{"compound": "Al2SrAs2(11-20) surface", "space_group": "P63/mmc, no. 194", "system": "d_slab = 8.0 Å", "method": "r²SCAN+D3(BJ)-ATM", "E_vac − E_VBM [eV]": 3.6}
{"compound": "MnY2AsO8(100) surface", "space_group": "I-4m2, no. 119", "system": "d_slab = 10.6 Å", "method": "optPBE-vdW", "E_vac − E_VBM [eV]": 5.9}
{"compound": "2H-YCuO2", "space_group": "P63/mmc", "system": "(11-20) surface, 5.3 Å film", "method": "LDA", "E_vac − E_VBM [eV]": 4.1}
{"compound": "germanium phosphide (GeP)", "system": "2D slab", "method": "HSEsol", "E_vac − E_VBM [eV]": 6.1}
{"compound": "Bi2PoSe2", "space_group": "R3m, no. 160", "system": "2D slab, 2-layer slab", "method": "optB86b-vdW", "remark": "doubtful", "E_vac − E_VBM [eV]": 6.1}
{"compound": "LuCuAs2", "space_group": "P4/nmm", "system": "(100) surface, 3.8 Å film", "method": "HSE03", "E_vac − E_VBM [eV]": 4.6}
{"compound": "scandium tantalate (ScTaO4)", "space_group": "P2/m, no. 10", "system": "2D slab, 1 ML", "method": "TASK", "E_vac − E_VBM [eV]": 8.4}
{"compound": "InGaAs2", "system": "(110) film, about 8 Å thick", "method": "HSE06", "E_vac − E_VBM [eV]": 5.3}